DFT results

Pb₂CGe (#42) by HSE => theoretical band gap E_g 0.0 eV
TiMg₂O₄ (#74) by r2SCAN+D3(BJ) => theoretical band gap E_g 3.9 eV
V₂CaO₆ (#12), -4.5% equibiaxial strain in (001) by HSE => theoretical band gap E_g 4.6 eV
InAlCd₄Sr₂Si₂ (#5), pressure: 1.5 GPa by LDA => theoretical band gap E_g 0.0 eV
KTaO3 (Pm-3m), +3.6% shear strain between [110] and [001] by PBEsol+SOC => theoretical band gap E_g 1.9 eV; vs measured: unstrained KTaO3 (perovskite, Pm-3m): band gap = 3.5 eV
CaKI₃ (#63) by r²SCAN => theoretical band gap E_g 4.1 eV
AlIrMnTa (#216), +0.75% strain applied along the [111] axis by LDA => theoretical band gap E_g 0.0 eV
Ni₂TiZrGe₄ (#99), pressure: 20 GPa by GGA-PBEsol => theoretical band gap E_g 0.0 eV
NiScLiGe (#216), cell parameters taken from LiScNiSi by PBEsol+DMFT => theoretical band gap E_g 0.7 eV
Al₂Ga₂As₃Sb (#160) by HISS+SOC => theoretical band gap E_g 0.8 eV
Al₉Mo₂Ti (#69) by HSE => theoretical band gap E_g 0.0 eV
KAgF2 (P63/mmc), -1.5% biaxial strain in the (11-20) plane by DD-PBE0 => theoretical band gap E_g 5.9 eV